Crystal  Symmetry  System  Theory  Remark  Result
AlKF₄  I4̄m2  -  DFT (PBE)  -  calculated max. energy gap near E_F 6.429 eV; calculated E_LUMO − E_HOMO 6.429 eV
MoTiC(112̄0) slab  P3m1  7.5 Å film  DFT (PBE)  doubtful: it includes the strain energy of another functional's geometry  surface energy σ 3.11 J/m^2
VSb₂(101) slab  I4/mcm  10.5 Å film  r2SCAN meta-GGA  -  density of electronic states g(E) within roughly 0.2 eV on either side of the Fermi level 0.671 states/eV per atom
AlTlBr₄  C2/m  isolated sheet, 1 layer  PBE0@PBE  -  electron affinity (EA) 3.12 eV
VWS₂Se₂  P3m1  -  rev-vdW-DF2  -  density of electronic states g(E) within roughly 0.4 eV on either side of the Fermi level 0.326 states/eV per atom; near-E_F spin polarization -16.09 %; largest local spin magnetic moment μ_spin 0.717 μ_B
L10 CuAu(110) slab  -  6.0 Å film  DFT (PBEsol)  -  vacuum work function 4.99 eV
Mo₂CSi  Pmn2₁  -  r2SCAN meta-GGA  -  formation energy -0.10 eV per atom
BiKS₂  -  (112̄0) thin film, about 10 Å thick  r2SCAN meta-GGA  -  ionization potential (IP) 4.48 eV